Computed values

r²SCAN run on CuSbS (Pmn2₁) finished: mean Cu Bader volume = 12.6 Å^3, mean Sb Bader volume = 24.6 Å^3, mean S Bader volume = 21.9 Å^3
r²SCAN run on Ca₅Au₂Bi (I4/mcm) finished: mean Ca Bader volume = 17.3 Å^3, mean Au Bader volume = 43.8 Å^3, mean Bi Bader volume = 62.2 Å^3
r2SCAN+rVV10 run on K6HgO2 (P-31m) finished: mean K Bader volume = 29.2 Å^3, mean Hg Bader volume = 96.0 Å^3, mean O Bader volume = 24.1 Å^3
r²SCAN run on Hf₄RhIr₂ (R3̄m) finished: mean Hf Bader volume = 14.2 Å^3, mean Rh Bader volume = 19.6 Å^3, mean Ir Bader volume = 28.6 Å^3
r2SCAN+rVV10 run on Pb₃Ge₅Br₁₆ (Cm) finished: mean Pb Bader volume = 25.3 Å^3, mean Ge Bader volume = 18.7 Å^3, mean Br Bader volume = 38.1 Å^3
r²SCAN run on SrMgPt₂Ga (I4̄m2) finished: mean Sr Bader volume = 18.2 Å^3, mean Mg Bader volume = 6.0 Å^3, mean Pt Bader volume = 30.7 Å^3, mean Ga Bader volume = 17.1 Å^3
r²SCAN run on Pr₂NiGa₁₂ (P4/nbm) finished: mean Pr Bader volume = 21.4 Å^3, mean Ni Bader volume = 14.5 Å^3, mean Ga Bader volume = 18.5 Å^3
r²SCAN run on Ho3Ru4Si12 (Cmce) finished: mean Ho Bader volume = 15.0 Å^3, mean Ru Bader volume = 18.8 Å^3, mean Si Bader volume = 15.0 Å^3
r²SCAN run on Ta6AlSn (Pm-3) finished: mean Ta Bader volume = 18.2 Å^3, mean Al Bader volume = 13.4 Å^3, mean Sn Bader volume = 21.2 Å^3
r²SCAN run on ZrCuGa (P6₃/mmc) finished: mean Zr Bader volume = 14.3 Å^3, mean Cu Bader volume = 16.3 Å^3, mean Ga Bader volume = 18.0 Å^3
r²SCAN run on Y₂Ni₄PtGe₃ (P4̄m2) finished: mean Y Bader volume = 14.8 Å^3, mean Ni Bader volume = 14.2 Å^3, mean Pt Bader volume = 21.0 Å^3, mean Ge Bader volume = 17.4 Å^3
r²SCAN run on LiNdGe (P6̄2m) finished: mean Li Bader volume = 3.9 Å^3, mean Nd Bader volume = 23.1 Å^3, mean Ge Bader volume = 40.3 Å^3
r²SCAN run on RaBe₂Si₂O₇ (Pmn2₁) finished: mean Ra Bader volume = 26.6 Å^3, mean Be Bader volume = 1.4 Å^3, mean Si Bader volume = 2.8 Å^3, mean O Bader volume = 14.7 Å^3
r²SCAN run on Hf₃Fe₂Si₃ (Cmcm) finished: mean Hf Bader volume = 14.4 Å^3, mean Fe Bader volume = 13.6 Å^3, mean Si Bader volume = 17.7 Å^3
r²SCAN run on BaCa₂MoO₆ (R3̄) finished: mean Ba Bader volume = 27.9 Å^3, mean Ca Bader volume = 12.1 Å^3, mean Mo Bader volume = 8.5 Å^3, mean O Bader volume = 16.5 Å^3
r²SCAN run on BiGa₂SbO₈ (Cmmm) finished: mean Bi Bader volume = 12.3 Å^3, mean Ga Bader volume = 7.2 Å^3, mean Sb Bader volume = 8.9 Å^3, mean O Bader volume = 12.4 Å^3
r²SCAN run on Ca₄Ni₃C₅ (C2/m) finished: mean Ca Bader volume = 13.7 Å^3, mean Ni Bader volume = 18.8 Å^3, mean C Bader volume = 14.9 Å^3
r²SCAN run on Y₂MnIr₃ (R3̄m) finished: mean Y Bader volume = 14.2 Å^3, mean Mn Bader volume = 12.2 Å^3, mean Ir Bader volume = 22.0 Å^3
r2SCAN+rVV10 run on LaBr₂F (P6₃/mmc) finished: mean La Bader volume = 19.4 Å^3, mean Br Bader volume = 37.4 Å^3, mean F Bader volume = 12.0 Å^3
r²SCAN run on Ir₂CrAl (I4/mmm) finished: mean Ir Bader volume = 20.4 Å^3, mean Cr Bader volume = 9.1 Å^3, mean Al Bader volume = 4.6 Å^3
r2SCAN+rVV10 run on K₄CeAc₃S₈ (R3̄m) finished: mean K Bader volume = 21.7 Å^3, mean Ce Bader volume = 21.1 Å^3, mean Ac Bader volume = 25.0 Å^3, mean S Bader volume = 37.1 Å^3
r²SCAN run on SrMoON₂ (P2₁/c) finished: mean Sr Bader volume = 15.9 Å^3, mean Mo Bader volume = 9.7 Å^3, mean O Bader volume = 12.6 Å^3, mean N Bader volume = 13.8 Å^3
r2SCAN+rVV10 run on EuAtCl (Pnma) finished: mean Eu Bader volume = 21.2 Å^3, mean At Bader volume = 44.8 Å^3, mean Cl Bader volume = 27.5 Å^3
r2SCAN+rVV10 run on La₃InSe₆ (Cmc2₁) finished: mean La Bader volume = 22.3 Å^3, mean In Bader volume = 21.5 Å^3, mean Se Bader volume = 35.3 Å^3